Simulation summary

Q: What does PBEsol give for ThBiSe (P4/nmm, No. 129) (lattice parameters set to ThSbSe values)?
A: The lowest optical phonon at the zone centre (negative if imaginary) is 54.93 cm⁻¹.

Q: What does MACE-MPA-0 (machine-learned potential) give for MgY$_{2}$Te$_{4}$ (P$\bar{6}$m2, No. 187) (-1% (0001) biaxial strain)?
A: The lowest optical phonon at the zone centre (negative if imaginary) is 30.44 cm⁻¹.

Q: What does PET-MAD-S 1.6 (machine-learned potential) give for In$_{2}$AlSbAs$_{2}$ (I$\bar{4}$m2, No. 119)?
A: The lowest optical phonon at the zone centre (negative if imaginary) is 46.37 cm⁻¹.

Task: estimate the PBEsol result for CuAlO$_{2}$ (P4mm, No. 99).
Answer: lowest optical phonon at the zone centre (negative if imaginary) -327.0 cm⁻¹

Q: What does LDA give for LiAg$_{2}$ (P2/m, No. 10) (+1.5% axial strain in the [010] direction)?
A: The lowest optical phonon at the zone centre (negative if imaginary) is 46.90 cm⁻¹.

Task: estimate the PBEsol result for matlockite-type CaFCl.
Answer: lowest optical phonon at the zone centre (negative if imaginary) 140.6 cm⁻¹, mean electronic relative permittivity 3.150, long-wavelength refractive index (mean over directions) 1.775 and birefringence (extraordinary less ordinary index) -0.031
In the lab, it shows a refractive index of 1.635 (rorisite, at 589 nm, along c).

Q: What does r2SCAN give for a free-standing 2D crystal of H$_{2}$FeO$_{2}$ (+1% in-plane biaxial strain)?
A: The lowest optical phonon at the zone centre (negative if imaginary) is 250.0 cm⁻¹.

Q: What does PET-OMAD-S+D3(BJ) (machine-learned potential) give for 2H-AgInO$_{2}$ (P6$_{3}$/mmc, No. 194)?
A: The lowest optical phonon at the zone centre (negative if imaginary) is 23.53 cm⁻¹.

Q: What does rev-vdW-DF2 give for Ge$_{2}$SiC (P$\bar{6}$m2, No. 187)?
A: The lowest optical phonon at the zone centre (negative if imaginary) is -197.0 cm⁻¹.

Task: estimate the PBEsol result for Heusler Co$_{2}$MnGa.
Answer: lowest optical phonon at the zone centre (negative if imaginary) 233.4 cm⁻¹

Q: What does WC give for cubic CsPbF$_{3}$?
A: The lowest optical phonon at the zone centre (negative if imaginary) is -61.15 cm⁻¹.

Q: What does MACE-MPA-0 (machine-learned potential) give for B2AsSb (P-4m2)?
A: The lowest optical phonon at the zone centre (negative if imaginary) is 127.3 cm⁻¹.

Q: What does PET-OMAD-S (machine-learned potential) give for LiAg$_{2}$Cd (Fm$\bar{3}$m, No. 225)?
A: The lowest optical phonon at the zone centre (negative if imaginary) is 94.32 cm⁻¹.

Q: What does SevenNet-0 (machine-learned potential) give for WHfO$_{4}$ (Pnc2, No. 30)?
A: The lowest optical phonon at the zone centre (negative if imaginary) is 38.62 cm⁻¹.

Q: What does PBEsol give for YGaN$_{2}$ (P3m1, No. 156) (+1.2% (0001) biaxial strain)?
A: The lowest optical phonon at the zone centre (negative if imaginary) is 123.8 cm⁻¹.

Task: estimate the PET-MAD-S 1.6 (machine-learned potential) result for ordered KTa$_{0.5}$Nb$_{0.5}$O$_{3}$ (P4/mmm, No. 123) (+1% (110) biaxial strain).
Answer: lowest optical phonon at the zone centre (negative if imaginary) -203.4 cm⁻¹